Cl_S in a penta-PdS2 single layer without substrate was studied in r²SCAN+rVV10, where its lowest-energy charge state for a mid-gap Fermi level equals 0.00 e.
the aqueous Si(OH)F2-OSi(OH)3 + HF2⁻ reaction (Si–O cleavage, SiO2 cluster model) (associative pathway, 3 additional explicit waters, etchant concentration 1 mol/L) was studied in B3LYP-D4/C-PCM (remark: this method missed its lab check), where its free energy difference at 25 °C between the two points that fix the ωB97M-V barrier (upper minus lower) equals 48.2 kJ mol⁻¹.
A freestanding (0001) thin film (t = 0.43 nm) of Ru (ruthenium metal) (P6_3/mmc, No. 194) (2 ML, T = 300 K, I ∥ [11-20]) was studied in r2SCAN meta-GGA (remark: not checked against measurements), where its Sharvin conductance per unit width with E_F shifted by -0.2 eV equals 9.77 G₀/nm, its Sharvin conductance per unit width with E_F shifted by -0.1 eV equals 9.58 G₀/nm, its Sharvin conductance per unit width with E_F shifted by +0.1 eV equals 9.20 G₀/nm and its Sharvin conductance per unit width with E_F shifted by +0.2 eV equals 12.0 G₀/nm.
A boron substitutional on aluminum (B_Al) in w-aluminium nitride (charge +1, spin 1/2, about Cs symmetry, nucleus: Al with 4 N at 1.86 to 1.88 Å, 1.88 Å from the atom with the most spin, mean of 2 alike) was studied in r²SCAN on HSE06 geometries (remark: the sign means little, as η is near 1), where its ²⁷Al C_Q equals -3.21 MHz.
A Ti atom (in C9H21O6Ti; bonded to 3 O, and to 2 O of the surface) of the adsorbed product of the step O-Ti(OiPr)3* + O3 → O-Ti(OiPr)2(OCMe2-OOOH)* (earlier: Ti(OiPr)4 binds at O-H and loses OiPr as iPrOH) on OH-terminated anatase TiO2(001) (4.7 terminal OH nm⁻²) (surface coverage 0.78 nm⁻²) was studied in r²SCAN on r²SCAN+rVV10 geometries (remark: the real surface's full reconstruction is left out; the product may have lower forms), where its ground-state Bader charge of Ti equals 2.27 e, its Ti Bader charge (core-hole state, incl. hole charge) equals 2.06 e and its core-hole-induced increase in the adsorbate's Bader electron count (overestimates CT) equals 0.36.
Within scalar-relativistic PBE0, an isolated pair of neutral Ne and Te atoms (lowest electronic state found, relative to the separate atoms) (remark: not checked against measurements) is found to have an interatomic potential energy U(r) at r = 1.8 Å of 3.542 eV, an interatomic potential energy U(r) at r = 2 Å of 2.206 eV, an interatomic potential energy U(r) at r = 2.2 Å of 1.226 eV, an interatomic potential energy U(r) at r = 2.4 Å of 0.634 eV, an interatomic potential energy U(r) at r = 2.6 Å of 0.320 eV and an interatomic potential energy U(r) at r = 2.8 Å of 0.157 eV.
Within optB88-vdW//rev-vdW-DF2, CH3OH adsorbed on the N termination of epsilon-TaN(10-11) (remark: the same calculation in rev-vdW-DF2 missed its lab check) is found to have an adsorption energy (negative values indicate binding) of -1.54 eV and a formation energy referenced to gas-phase CH4, H2O and H2 of -0.39 eV.
Within r²SCAN-D4/SMD//B3LYP-D4 with no outer waters, the aqueous conversion of [MnCl(OH)(H2O)4] (octahedral, sextet) to [MnCl(OH)(H2O)3] (trigonal bipyramidal, sextet) (balanced by liquid water) (remark: not checked against measurements; a structure keeps a stray imaginary mode) is found to have a standard Gibbs free energy change at 25 °C of -13.4 kJ mol⁻¹.
Within r2SCAN meta-GGA, C on O's site next to Mg on Hf's site in monoclinic HfO2 (P21/c) (charge +2, at a 3-fold site of O, C1 symmetry, local vibrational mode: the 2nd highest of 3, mainly a stretch of O-C) (remark: its lab check passed, but had no case like this) is found to have a harmonic isotope shift ν(¹³C) − ν(¹²C) for substitution of the defect C atom of -25.7 cm-1 and a Δω_harm (¹⁶O → ¹⁸O at an O site 1.33 Å from the defect C) of -20.3 cm-1.
P on O's site in MgO (Fm-3m) (net spin 0 μB at charge +3 and 1 μB at charge +2) was studied in HSE06 hybrid DFT (remark: it has rearranged away from the named sites; a lower electronic state was found; one charge is never the lowest (negative U); such energies were too low in their lab check), where its vertical emission energy for radiative capture of an electron by the defect in charge state +3 equals 1.15 eV and its Franck-Condon photoionization energy for hole release from charge +3 equals 5.39 eV.
Within HSE06 on r²SCAN geometries, an O atom (bonded to 1 In, 1 Ga and 1 Zn; 2.89 Å from the defect) at interstitial H (charge -1; as H on metal; nearest metals Ga at 1.7 Å, Zn at 1.8 Å, Ga at 3.1 Å, In at 3.4 Å and In at 3.5 Å) in low-density non-crystalline InGaZnO4 (mass density 4.75 g/cm³) (remark: such values missed their lab check; a learned potential made the glass; usually not the lowest form at this charge) is found to have a ¹⁷O C_Q of 5.12 MHz.
Within r2SCAN meta-GGA, the palladium interstitial (Pd_i) in cubic yttrium(III) oxide (Ia-3, No. 206) (remark: the spin is unsure; a lower state may be missing) is found to have an unpaired electron count at charge +4 of 0.0, an unpaired electron count at charge +3 of 1, an unpaired electron count at charge +1 of 1, an unpaired electron count at charge 0 of 0.0, an unpaired electron count at charge -2 of 0.0 and an unpaired electron count at charge -3 of 1.
An O atom (bonded to 1 Ga and 3 Zn; 3.00 Å from the defect) at an O vacancy holding two H (charge 0; as two H on metals; the missing O was bonded to 1 Ga and 2 Zn; nearest metals Zn at 1.8 Å, Zn at 1.9 Å, Ga at 2.4 Å, Zn at 3.3 Å and Ga at 3.3 Å) in amorphous oxide with a metal composition of In:Ga:Zn = 1:1:4 was studied in r2SCAN meta-GGA (remark: such values missed their lab check; a learned potential made the glass), where its ¹⁷O C_Q equals 2.32 MHz and its quadrupolar asymmetry parameter η_Q equals 0.61.
Within r²SCAN+rVV10, polar orthorhombic (Pca21) ZrO2 with Cr on 12.5% of the cation sites and compensating vacancies on 3.12% of the O sites (at zero stress, single quasirandom Zr28Cr4O62 supercell without domain walls, tensor axes: 1 long axis, 3 along P (P = 0 in fluorite)) is found to have a clamped-ion piezoelectric stress constant e33 of 0.49 C/m2, an internal-strain contribution to the piezoelectric constant e33 of -1.61 C/m2 and a C33 at fixed internal atomic coordinates of 423 GPa.
the gas-phase reaction NbH2⁻ → NbH⁻ + H was studied in ωB97M-V//ωB97X-D3(BJ) (remark: not checked against measurements; a ground state's spin is unsure), where its dissociation energy D_0 equals 2.98 eV.
Within r²SCAN+rVV10, the reaction SiH2Cl2(g) → SiHCl2* + H* (dissociative adsorption) at the two atoms of one dimer (bare Si and bare Si) on clean Si(001)-2×1 with one Ga atom just underneath the site (2.36 nm² supercell) is found to have a zero-point vibrational energy (ZPVE) correction to the barrier height, measured from the adsorbed state of -0.02 eV, a zero-point energy correction to the transition-state energy relative to the separated reactants of -0.01 eV, a ΔZPE_ads before reaction of 0.01 eV and a change in zero-point energy from the separated reactants to the product of 0.02 eV.
a rutile TiO2 supercell (8 formula units) with 1 Si substituting for Ti ((110) film clamped to the lattice of SnO2, space group P1, the ideal rutile cell's axes a ≤ b, single domain at 0 K and fixed strain) was studied in DFT-LDA (remark: the same calculation in r2SCAN+rVV10 missed its lab check; for one orientation of the dopants; the cell is polar, so this may be a frozen ferroelectric's response; undoped rutile TiO2 comes out much too soft), where its average total (electronic + ionic) dielectric constant equals 41.5, its out-of-plane static dielectric constant equals 34.8, its zero-frequency relative permittivity along a equals 40.4, its total (electronic + ionic) dielectric constant along b equals 38.5 and its c-axis static dielectric constant equals 45.6.
One Ar atom in amorphous sp²-bonded BN (at one cell's bottleneck, in a ring of 9 B and 9 N atoms, centred 2.13 Å from the nearest atom of the undisturbed glass, closest contact Ar to N 2.53 Å) was studied in rev-vdW-DF2 on r²SCAN+rVV10 geometries (remark: not checked against measurements; the glass is a bond-switching model; bonds of the glass change; counted from a lower form of the glass), where its activation energy for diffusion, from the most stable site to the top of the easiest path through the glass equals 1.69 eV.
Within DFT (PBEsol), Cl substituting for Mo at the coincidence interface of tetragonal MoSi2(110) with Si-terminated 3C-SiC(111) (one solute atom per 0.71 nm², matched at 4:9 surface cells, rotated by 0.1°, SiC strained by -2% and -2.3%) (remark: the same calculation in r2SCAN missed its lab check; an idealized interface, with no sites tried inside the SiC; includes a transfer of charge that parted faces wouldn't have) is found to have a Rice-Wang ΔW_sep per solute, solute retained on the cleaved SiC surface (< 0 embrittling) of -4.00 eV.
orthorhombic SnPd (r2SCAN-optimized geometry with lattice parameters b < a < c) was studied in r²SCAN + SOC, where its ballistic conductance per unit area across the (111) plane equals 0.465 ×10¹⁵ S/m².
Within transition-state theory on HSE06-D3(BJ)//r²SCAN+rVV10, the reaction EtOH → OEt* + H* (by O-H scission, opening one of the surface's Si-Si bonds; EtOH = ethanol) on H-capped silicon (100)-(2×1) surface, one H on each atom of the dimers (supercell area 1.18 nm², p_gas = 10 Pa) (remark: r2SCAN+rVV10 missed its lab check on sticking probabilities) is found to have a log10 of the net rate per site in s⁻¹ at 150 °C, ignoring competing reactions of -9.6, a log10 of the net rate per site in s⁻¹ at 250 °C, ignoring competing reactions of -7.7, a log10 of the net rate per site in s⁻¹ at 350 °C, ignoring competing reactions of -6.4 and a log10 of the net rate per site in s⁻¹ at 450 °C, ignoring competing reactions of -6.3.
polar orthorhombic (Pca21) Hf0.5Zr0.5O2 with La on 6.25% of the cation sites and compensating vacancies on 1.56% of the O sites (polar-phase (001) in-plane lattice, ε_∥ = 0%, this phase in its lowest-energy epitaxial orientation, single quasirandom Hf15Zr15La2O63 supercell) was studied in DFT (PBEsol) (remark: not checked against measurements), where its shortest pseudocubic lattice parameter equals 5.060 Å, its median of the three pseudocubic lattice parameters equals 5.102 Å and its long-axis lattice parameter of the pseudocubic cell equals 5.271 Å.
the gas-phase ion-pair formation e⁻ + GeF3(OH) → GeF3⁺ + OH⁻ + e⁻ was studied in B2GP-PLYP-D3(BJ)//ωB97X-D3(BJ) (remark: not checked against measurements), where its thermodynamic threshold energy at 0 K equals 12.77 eV.
The etch step (*N)2(*NH)SiF + HCOOH(g) → (*N)2SiF(OCHO)···*NH2 (HCOOH adding across the Si-N back bond (to *NH)) on β-Si3N4(0001) surface with 6.0 NH2 and 6.0 NH groups per nm² (1.50 nm² supercell) was studied in ωB97M-V//r²SCAN+rVV10 with a CCSD(T) cluster correction (remark: r2SCAN+rVV10 missed its lab check on barriers; a lower path may exist), where its activation energy from the adsorbed state equals 1.16 eV, its saddle-point energy relative to the separated reactants equals 0.55 eV and its reverse barrier height referenced to an intermediate equals 0.11 eV.